Q: What does PET-OMat-S (machine-learned potential) give for Co substituting for Nb in A15 Nb3Al (Pm-3n) (1 in 24)?
A: The substitution energy is 0.23 eV.

Task: estimate the MACE-MPA-0+D3(BJ) (machine-learned potential) result for As substituting for O (next to 2 Ge and 1 Sn) in SnGeO4 (Cmmm) (1 in 16).
Answer: substitution energy 7.02 eV

Task: estimate the LDA result for Zn substituting for Ga (next to 4 As) in Ga2Al4As5Sb (R3) (1 in 8) (remark: doubtful: it includes the strain energy of another functional's geometry).
Answer: substitution energy 0.69 eV

Task: estimate the MS-B86bl result for Ir substituting for Pt in PtTe (R-3m) (1 in 14) (remark: doubtful: it includes the strain energy of another functional's geometry).
Answer: substitution energy 0.98 eV